Computed values

WC predicts that the (0001) surface of hcp copper (4.1 Å slab) has a DOS within ~0.2 eV of E$_{F}$ of 0.340 states/eV per atom.
HSE06 hybrid DFT gives the (010) surface of Li$_{2}$AgCl$_{3}$ (Immm) (5.2 Å slab) a calculated lowest direct bandgap of 4.771 eV.
DFT (PBE) gives Ti substituting for Ta (next to 6 C) in TaMoCN (P3m1) (1 in 8) a DOS within ~0.4 eV of E$_{F}$ of 0.362 states/eV per atom.
SCAN gives W-site Re (site 2 of 2) in WMoSi$_{4}$ (P2) (site fraction 1/6) (remark: doubtful: it includes the strain energy of another functional's geometry) a substitution energy E$_{sub}$ of 0.60 eV.